Calculated properties

(100) SrInP surface in #129, 6.4 Å thick film by r2SCAN → theoretical bandgap energy 0.00 eV
ScHf3Te8 in C2/m, sheet, 2 layers by HISS → theoretical bandgap energy 0.00 eV
(100) orthorhombic In2W3O12 surface, 13.5 Å thick film by r2SCAN+D3(BJ) → theoretical bandgap energy 4.54 eV
(100) ZrNbN surface in #129, 9.9 Å thick film by HSE06 → theoretical bandgap energy 0.00 eV
WCr2, slab cut parallel to the (10-10) plane, thickness ≈ 8 Å by HSE06 → theoretical bandgap energy 0.00 eV
(110) Ir3Ni surface in #123, 5.7 Å thick film by vdW-DF-cx → theoretical bandgap energy 0.00 eV
(100) Ru5Ir4 surface in #139, 16.1 Å thick film by HSE06 → theoretical bandgap energy 0.00 eV
NaTl2CrCl6 in #164 by PBEsol+DMFT → theoretical bandgap energy 2.46 eV